DFT results

hexagonal Zr4HfSiN2 [P-6m2] by DFT-PBEsol → density of states within about 0.2 eV of the Fermi level 0.569 states/eV per atom, shear modulus (Hill average) 74.38 GPa, Young's modulus (Hill average) 192.6 GPa, elastic constant C11 255.5 GPa, elastic constant C12 110.3 GPa, elastic constant C13 97.94 GPa
rhombohedral In2CO [R-3m] by r²SCAN+rVV10 → computed band gap 0.0 eV
Ti2InAl [P4/mmm] by AM05 → lowest optical phonon at the zone centre (negative if imaginary) 117.5 cm⁻¹
orthorhombic V4Ni [Fmmm], under 12 GPa by MACE-MPA-0 (machine-learned potential) → shear modulus (Hill average) 64.66 GPa, Young's modulus (Hill average) 178.8 GPa, Poisson's ratio (Hill average) 0.383, longitudinal speed of sound in a polycrystal 6.887 km/s, transverse speed of sound in a polycrystal 3.002 km/s, elastic Debye temperature 439.1 K
Ti4CoCu8Al3 [P4/mmm] by DFT-HSE06 (remark: doubtful: it includes the strain energy of another functional's geometry) → energy of formation -0.1 eV/atom
chalcopyrite AgInSe2, +2.4% uniaxial strain parallel to [001] by rMGGAC (remark: doubtful: the run may have ended in a false, metastable or unconverged electronic or spin state) → median energy of the optical transitions 5.463 eV
FeRh2In [P4/mmm], spins parallel by DFT-PBEsol → lattice constant a 4.305 Å, lattice constant c 3.165 Å, density 10.66 g/cm³, mean distance to the nearest neighbour 2.672 Å
monoclinic MgAg2SiS2TeSe [Cc] by DFT-r2SCAN → mean electron mass 0.60 m_e